PBEsol on HSE06 geometries predicts that Nb on Hf's site next to Si on Hf's site in monoclinic HfO2 (P21/c) (charge -2, spin 1/2, about C1 symmetry, nucleus: Si with 3 O at 1.65 to 1.70 Å, part of the defect, 3.71 Å from the atom with the most spin) (remark: may be spin-contaminated; the isotropic part lacks core polarization) has an isotropic ²⁹Si hyperfine coupling a of 1469 MHz and an axial ²⁹Si hyperfine coupling b (A∥ = a + 2b) of 50.7 MHz.

PBEsol on HSE06 geometries gives Si-site Au (Au_Si) in 3C-carborundum (3C polytype, charge 0, spin 3/2, about Td symmetry, nucleus: Si with 4 C at 1.88 to 1.89 Å, 6.18 Å from the atom with the most spin, mean of 12 alike) (remark: the isotropic part lacks core polarization) an isotropic ²⁹Si hyperfine coupling a of -0.53 MHz and an axial ²⁹Si hyperfine coupling b (A∥ = a + 2b) of -0.37 MHz.

r2SCAN on HSE06 geometries gives a C–Si defect pair (C_Al–Si_Al) in alpha-aluminum(III) oxide (charge -1, spin 1/2, about C1 symmetry, nucleus: Si with 3 O at 1.61 to 1.63 Å and 1 C at 1.79 Å, part of the defect, 1.79 Å from the atom with the most spin) (remark: the isotropic part lacks core polarization) an isotropic ²⁹Si hyperfine coupling a of 13.1 MHz and an axial ²⁹Si hyperfine coupling b (A∥ = a + 2b) of -2.75 MHz.

DD-PBE0 on HSE06 geometries gives a Ti–vacancy defect pair (Ti_Hf–Va_Si) in zircon-type hafnium(IV) silicate (charge -1, spin 1/2, about C2v symmetry, nucleus: Si with 4 O at 1.62 to 1.64 Å, 4.28 Å from the atom with the most spin, mean of 2 alike) (remark: the isotropic part lacks core polarization) an isotropic ²⁹Si hyperfine coupling a of 0.63 MHz and an axial ²⁹Si hyperfine coupling b (A∥ = a + 2b) of -0.13 MHz.